Ge1 K1 Li1 O3 (space group Cmcm) by r2SCAN shifted to the HSE06 gap => refractive index along the a axis at 589 nm 1.71, n_b(589 nm) 1.71, c-axis refractive index at 589 nm 1.76
Sr2NbMoO6 (space group P21/c) by r2SCAN+U shifted to the HSE06 gap => n_b(589 nm) 2.77, refractive index along the a axis at 589 nm 2.78, index of refraction at 589 nm for light polarized perpendicular to the ab-plane 2.87
K3Sm3NpS8 (space group R-3m) by r2SCAN+rVV10 shifted to the HSE06 gap => n_⊥c (λ = 589 nm) 2.23, c-axis refractive index at 589 nm 2.05
CsRb3Cd2Pb2 (space group Pm) by r2SCAN shifted to the HSE06 gap with spin–orbit coupling => refractive index at 589 nm at 51° to the c axis 3.51, n_b(589 nm) 3.21, refractive index at 589 nm in a direction 35° from the a axis 2.33
C18H12F3NO3 (space group P-1) by r2SCAN+rVV10 shifted to the HSE06 gap => refractive index at 589 nm at 31° to the c axis 1.63, refractive index at 589 nm for light polarized at 8° to b 1.78, refractive index at 589 nm in a direction 33° from the a axis 2.15
Pu3 S8 Sc1 Tl4 (space group R-3m) by r2SCAN+rVV10 shifted to the HSE06 gap => n_⊥c (λ = 589 nm) 3.03, c-axis refractive index at 589 nm 2.71
Cl6 In1 Sn1 Ti1 (space group C2) by r2SCAN+U+rVV10 shifted to the HSE06 gap => n_b(589 nm) 2.09, refractive index at 589 nm at 23° to the c axis 2.09, refractive index at 589 nm in a direction 20° from the a axis 2.30
Bi2MgTiO6 (space group R3) by r2SCAN shifted to the HSE06 gap with spin–orbit coupling => n_⊥c (λ = 589 nm) 2.56, c-axis refractive index at 589 nm 2.42
Cl4 F2 Pa1 Rb2 (space group C2/m) by r2SCAN+rVV10 shifted to the HSE06 gap => refractive index at 589 nm at 47° to the c axis 1.59, refractive index at 589 nm in a direction 37° from the a axis 1.65, n_b(589 nm) 1.66
Ba1 Co1 La8 O26 Si6 (space group P1) by r2SCAN+U shifted to the HSE06 gap => refractive index along the a axis at 589 nm 1.86, refractive index at 589 nm for light polarized at 13° to b 1.88, refractive index at 589 nm at 17° to the c axis 1.88
Cs1 Mo2 O8 Tm1 (space group P-3m1) by r2SCAN shifted to the HSE06 gap => n_⊥c (λ = 589 nm) 1.79, c-axis refractive index at 589 nm 1.82
Nb2 O7 Sn2 (space group C2/m) by r2SCAN shifted to the HSE06 gap => index of refraction for 589 nm light polarized perpendicular to the bc-plane 2.42, n_b(589 nm) 2.56, c-axis refractive index at 589 nm 2.57